{"compound": "AcGe₂Rh₂", "space_group": "I4/mmm", "method": "r2SCAN", "density [g/cc]": 9.70, "E_coh per atom [eV/atom]": 5.34, "total density of states (TDOS) at EF [per eV per atom]": 0.463}
{"compound": "GaH₂Rb", "space_group": "Pnma", "method": "r2SCAN", "density [g/cc]": 3.27, "E_compound − E_competing phases [meV/atom]": 10, "E_coh per atom [eV/atom]": 2.36}
{"compound": "Ti₃AlC₂ (titanium aluminum carbide 312)", "space_group": "P6₃/mmc", "method": "r2SCAN", "density [g/cc]": 4.25, "E_compound − E_competing phases [meV/atom]": -9, "E_coh per atom [eV/atom]": 6.36, "total density of states (TDOS) at EF [per eV per atom]": 0.28, "experimental value": "density = 4.2 g/cm³ (312 MAX phase)"}
{"compound": "Lu2Ni2I", "space_group": "P63/mmc", "method": "r2SCAN", "density [g/cc]": 8.90, "E_compound − E_competing phases [meV/atom]": 82, "E_coh per atom [eV/atom]": 4.51, "total density of states (TDOS) at EF [per eV per atom]": 0.74}
{"compound": "AlOBr (aluminium oxybromide)", "space_group": "Pmmn", "method": "r²SCAN+rVV10", "density [g/cc]": 4.16, "E_compound − E_competing phases [meV/atom]": 51, "E_coh per atom [eV/atom]": 5.06}
{"compound": "CuLaPb", "space_group": "F4̄3m", "method": "r2SCAN", "density [g/cc]": 8.64, "E_coh per atom [eV/atom]": 4.11, "total density of states (TDOS) at EF [per eV per atom]": 0.076}
{"compound": "ZnAsO2Cl", "space_group": "P4mm", "method": "r²SCAN+D4", "density [g/cc]": 4.44, "E_compound − E_competing phases [meV/atom]": 178}
{"compound": "magnesium aluminum oxide spinel", "space_group": "Fd3̄m", "method": "r2SCAN", "density [g/cc]": 3.58, "E_compound − E_competing phases [meV/atom]": -41, "E_coh per atom [eV/atom]": 6.15, "experimental value": "density = 3.6 g/cm³ (spinel, 298 K), cohesive energy = 6.101 eV per atom"}
{"compound": "zinc-blende mercuric selenide", "method": "r2SCAN", "density [g/cc]": 7.86, "E_compound − E_competing phases [meV/atom]": 5, "E_coh per atom [eV/atom]": 1.75, "total density of states (TDOS) at EF [per eV per atom]": 0.01, "experimental value": "density = 8.25 g/cm³ (sphalerite), cohesive energy = 1.82 eV per atom (298 K)"}
{"compound": "BeS₄Zn₃", "space_group": "R3m", "method": "r²SCAN+rVV10", "density [g/cc]": 3.82, "E_compound − E_competing phases [meV/atom]": 36, "E_coh per atom [eV/atom]": 3.66}
{"compound": "GaGeLa", "space_group": "I4₁md", "method": "r2SCAN", "density [g/cc]": 6.64, "E_compound − E_competing phases [meV/atom]": 10, "E_coh per atom [eV/atom]": 4.40, "total density of states (TDOS) at EF [per eV per atom]": 0.30}
{"compound": "K₂PtF₆ (potassium hexafluoroplatinate(IV))", "space_group": "Fm3̄m", "method": "r²SCAN+rVV10", "density [g/cc]": 4.77, "E_compound − E_competing phases [meV/atom]": 23, "E_coh per atom [eV/atom]": 3.87}
{"compound": "BaUO₄ (barium uranate)", "space_group": "R3̄m", "method": "r2SCAN", "density [g/cc]": 8.13, "E_compound − E_competing phases [meV/atom]": 79, "E_coh per atom [eV/atom]": 6.51, "experimental value": "BaUO4 (orthorhombic, Pbcm): density = 7.56 g/cm³ (298 K)"}
{"compound": "PrZrN2", "space_group": "R-3m", "method": "r2SCAN", "density [g/cc]": 7.51, "E_compound − E_competing phases [meV/atom]": -12, "total density of states (TDOS) at EF [per eV per atom]": 0.25}
{"compound": "AgS₂Y", "space_group": "I4₁md", "method": "r²SCAN+rVV10", "density [g/cc]": 5.01, "E_compound − E_competing phases [meV/atom]": 20, "E_coh per atom [eV/atom]": 4.97}
{"compound": "antifluorite sodium polonide", "method": "r²SCAN+rVV10", "density [g/cc]": 4.15, "E_compound − E_competing phases [meV/atom]": -153, "E_coh per atom [eV/atom]": 2.51, "experimental value": "density = 4.08 g/cm³ (fluorite type, calculated from lattice parameter)"}
{"compound": "CaLa2PtGe2", "space_group": "Pnma", "method": "r2SCAN", "density [g/cc]": 6.93, "E_compound − E_competing phases [meV/atom]": 49, "E_coh per atom [eV/atom]": 4.89, "total density of states (TDOS) at EF [per eV per atom]": 0.09}
{"compound": "Ni2TiAl", "space_group": "Fm-3m", "method": "r2SCAN", "density [g/cc]": 6.39, "E_coh per atom [eV/atom]": 5.03, "total density of states (TDOS) at EF [per eV per atom]": 0.83, "experimental value": "density = 6.38 g/cm³ (DO3)"}
{"compound": "Pd2CuAg5", "space_group": "P4/mmm", "method": "r2SCAN", "density [g/cc]": 10.62, "E_compound − E_competing phases [meV/atom]": 42, "E_coh per atom [eV/atom]": 3.34, "total density of states (TDOS) at EF [per eV per atom]": 0.31}
{"compound": "BCNi₆", "space_group": "Pmn2₁", "method": "r2SCAN", "density [g/cc]": 8.56, "E_compound − E_competing phases [meV/atom]": 56, "E_coh per atom [eV/atom]": 5.28, "total density of states (TDOS) at EF [per eV per atom]": 0.57}
{"compound": "RaSrO2", "space_group": "R-3m", "method": "r2SCAN", "density [g/cc]": 7.11, "E_compound − E_competing phases [meV/atom]": 49, "E_coh per atom [eV/atom]": 4.94}
{"compound": "Ti2IrAu2", "space_group": "I4/mmm", "system": "no spin", "method": "r²SCAN+rVV10", "density [g/cc]": 14.18, "E_coh per atom [eV/atom]": 5.60, "total density of states (TDOS) at EF [per eV per atom]": 0.94}
{"compound": "CuSe", "space_group": "P-3m1", "method": "r²SCAN+rVV10", "density [g/cc]": 6.05, "E_coh per atom [eV/atom]": 3.52, "total density of states (TDOS) at EF [per eV per atom]": 0.61, "experimental value": "CuSe (P63/mmc): cohesive energy = 603 kJ/mol, or 3.12 eV per atom (heats of formation); CuSe (klockmannite, P63/mmc): density = 6.12 g/cm³ (calculated from X-ray cell)"}
{"compound": "Ag₂CoZr₂", "space_group": "I4/mmm", "method": "LDA", "density [g/cc]": 9.11, "total density of states (TDOS) at EF [per eV per atom]": 0.95}
{"compound": "β-cobalt aluminide", "method": "r2SCAN", "density [g/cc]": 6.27, "E_compound − E_competing phases [meV/atom]": -99, "E_coh per atom [eV/atom]": 4.70, "total density of states (TDOS) at EF [per eV per atom]": 0.18, "experimental value": "density = 6.14 g/cm³ (B2, from lattice parameters)"}
{"compound": "Bi₃Ca₂Tl₃", "space_group": "Pmmm", "method": "r²SCAN+rVV10", "density [g/cc]": 9.33, "E_compound − E_competing phases [meV/atom]": 43, "E_coh per atom [eV/atom]": 2.83, "total density of states (TDOS) at EF [per eV per atom]": 0.38}
{"compound": "AuNpPb", "space_group": "F4̄3m", "method": "PBE", "density [g/cc]": 12.69, "E_compound − E_competing phases [meV/atom]": 109, "E_coh per atom [eV/atom]": 3.77, "total density of states (TDOS) at EF [per eV per atom]": 0.42}
{"compound": "Li₂Nb₈Pt₂Rh₇", "space_group": "I4/mmm", "method": "r2SCAN", "density [g/cc]": 10.53, "E_compound − E_competing phases [meV/atom]": 39, "E_coh per atom [eV/atom]": 5.96, "total density of states (TDOS) at EF [per eV per atom]": 0.73}
{"compound": "rutile ruthenium oxide", "method": "PBE", "density [g/cc]": 6.93, "E_compound − E_competing phases [meV/atom]": -422, "E_coh per atom [eV/atom]": 5.36, "total density of states (TDOS) at EF [per eV per atom]": 0.59, "experimental value": "density = 6.97 g/cm³ (tetragonal, relative density), cohesive energy = 5.02 eV per atom (heats of formation)"}
{"compound": "ClF₃Sr₂", "space_group": "P3̄m1", "method": "r2SCAN", "density [g/cc]": 4.24, "E_compound − E_competing phases [meV/atom]": 63, "E_coh per atom [eV/atom]": 5.10}
{"compound": "CaMg2Cl6", "space_group": "P-31m", "method": "r²SCAN+rVV10", "density [g/cc]": 2.31, "E_compound − E_competing phases [meV/atom]": 27, "E_coh per atom [eV/atom]": 3.92}
{"compound": "CaGdPd₆", "space_group": "Pmma", "method": "r2SCAN", "density [g/cc]": 10.04, "E_compound − E_competing phases [meV/atom]": 26, "E_coh per atom [eV/atom]": 4.52, "total density of states (TDOS) at EF [per eV per atom]": 0.60}